the reaction Ru(C6H6)(chd)* → Ru(cyclo[CCHCHCHCHCH])(chd)* + H* on Ru(0001) precovered with 10.1 H per nm², 1.59 nm² cell, chd: 1,3-cyclohexadiene by harmonic transition-state theory on rev-vdW-DF2 (remark: this method missed its lab check on clean surfaces' barriers; the search may have missed a lower arrangement of the layer; may be too fast, as any rise to the separated fragments isn't counted) -> 200 °C forward rate constant, log10(k/s⁻¹) 6.5, 300 °C forward rate constant, log10(k/s⁻¹) 7.7, 400 °C forward rate constant, log10(k/s⁻¹) 8.5
the reaction CCN* → CN* + C* on Si-terminated Mo3Si(110) by harmonic transition-state theory on RPBE//rev-vdW-DF2 -> 200 °C forward rate constant, log10(k/s⁻¹) -1.7, 300 °C forward rate constant, log10(k/s⁻¹) 1.0, 400 °C forward rate constant, log10(k/s⁻¹) 2.9, log10(k$_{rev}$/s⁻¹) at 300 °C, per site at unit coverages 9.4
CH$_{3}$CH$_{2}$OH* → CH$_{2}$CH$_{2}$OH* + H* on Mo(110) precovered with 5.3 Br/nm², lateral cell area: 1.12 nm² by harmonic transition-state theory on rev-vdW-DF2 (remark: this method missed its lab check on clean surfaces' barriers; the layer rearranges into a higher form than its reference, and a lower one may exist) -> 200 °C forward rate constant, log10(k/s⁻¹) 2.5, 300 °C forward rate constant, log10(k/s⁻¹) 4.0, 400 °C forward rate constant, log10(k/s⁻¹) 5.1, log10(k$_{rev}$/s⁻¹) at 300 °C, per site at unit coverages 4.3
decomposition of surface-bound Al(CH$_{3}$)$_{2}$F to surface-bound Al(CH$_{3}$)$_{2}$ and fluorine adatom on Rh(211) by harmonic transition-state theory on r²SCAN+rVV10//rev-vdW-DF2 (remark: the same calculation in rev-vdW-DF2 missed its lab check on barriers; the barrier may be far too high, as the path may not begin at the reactant's lowest pose; the slab's lower magnetic state isn't used) -> 200 °C forward rate constant, log10(k/s⁻¹) -1.7, 300 °C forward rate constant, log10(k/s⁻¹) 0.9, 400 °C forward rate constant, log10(k/s⁻¹) 2.8, log10(k$_{rev}$/s⁻¹) at 300 °C, per site at unit coverages 7.2, log₁₀ of the surface reaction probability per collision from the gas phase at 300 °C 0.0
surface reaction chain-C6(ads) → CCCC(ads) + C2(ads) on Ir(211), chain-C6: a chain of bare carbon atoms by harmonic transition-state theory on RPBE//rev-vdW-DF2 -> 200 °C forward rate constant, log10(k/s⁻¹) 3.7, 300 °C forward rate constant, log10(k/s⁻¹) 5.5, 400 °C forward rate constant, log10(k/s⁻¹) 6.7, log10(k$_{rev}$/s⁻¹) at 300 °C, per site at unit coverages -3.4
bond cleavage in Mo(NH)Br$_{3}$* yielding MoNBr$_{3}$* and H* on the Mo/N-terminated (001) facet of β-phase Mo$_{2}$N by harmonic transition-state theory on rev-vdW-DF2 (remark: this method missed its lab check on barriers; the program warned about an electronic state) -> 200 °C forward rate constant, log10(k/s⁻¹) 3.9, 300 °C forward rate constant, log10(k/s⁻¹) 5.5, 400 °C forward rate constant, log10(k/s⁻¹) 6.7
Ti(NH₃)I₂* → TiI₂* + NH₃* on N/Ti-terminated TiN(100) by harmonic transition-state theory on optB88-vdW//rev-vdW-DF2 (remark: the same calculation in rev-vdW-DF2 missed its lab check on barriers) -> 200 °C forward rate constant, log10(k/s⁻¹) 10.6, 300 °C forward rate constant, log10(k/s⁻¹) 10.9, 400 °C forward rate constant, log10(k/s⁻¹) 11.1, log10(k$_{rev}$/s⁻¹) at 300 °C, per site at unit coverages 11.3
adsorbed MoH$_{2}$ + adsorbed H → adsorbed MoH + adsorbed H$_{2}$ on Si-terminated tetragonal MoSi$_{2}$(112) by harmonic transition-state theory on optB88-vdW//rev-vdW-DF2 (remark: the same calculation in rev-vdW-DF2 missed its lab check on barriers; probably too high; only an estimate, as no saddle converged) -> log10(k$_{f}$/s⁻¹) at 200 °C, per site at unit coverages 6.2, log10(k$_{f}$/s⁻¹) at 300 °C, per site at unit coverages 8.0, log10(k$_{f}$/s⁻¹) at 400 °C, per site at unit coverages 9.3, log10(k$_{rev}$/s⁻¹) at 300 °C, per site at unit coverages 12.4
scission of CH$_{2}$NH$_{2}$* into CH$_{2}$NH* and H* on γ-TiAl(110) terminated by Al by harmonic transition-state theory on optB88-vdW//rev-vdW-DF2 (remark: the same calculation in rev-vdW-DF2 missed its lab check on barriers) -> 200 °C forward rate constant, log10(k/s⁻¹) 4.0, 300 °C forward rate constant, log10(k/s⁻¹) 5.6, 400 °C forward rate constant, log10(k/s⁻¹) 6.7, log10(k$_{rev}$/s⁻¹) at 300 °C, per site at unit coverages 1.6
elementary step SiCl$_{3}$F* → SiCl$_{2}$F* + Cl* over the silicon-terminated (021) facet of C49-phase TiSi$_{2}$ (axis convention a < c < b) by harmonic transition-state theory on rev-vdW-DF2 (remark: this method missed its lab check on barriers; the saddle is mainly another motion than the bond's breaking) -> 200 °C forward rate constant, log10(k/s⁻¹) 6.7, 300 °C forward rate constant, log10(k/s⁻¹) 7.6, 400 °C forward rate constant, log10(k/s⁻¹) 8.3, log10(k$_{rev}$/s⁻¹) at 300 °C, per site at unit coverages -2.0, log₁₀ of the surface reaction probability per collision from the gas phase at 300 °C -5.8
the reaction SiCl3* → SiCl2* + Cl* on Ni/Si-terminated NiSi(111) by harmonic transition-state theory on rev-vdW-DF2 (remark: this method missed its lab check on barriers) -> 200 °C forward rate constant, log10(k/s⁻¹) 11.2, 300 °C forward rate constant, log10(k/s⁻¹) 11.5, 400 °C forward rate constant, log10(k/s⁻¹) 11.7, log10(k$_{rev}$/s⁻¹) at 300 °C, per site at unit coverages 5.8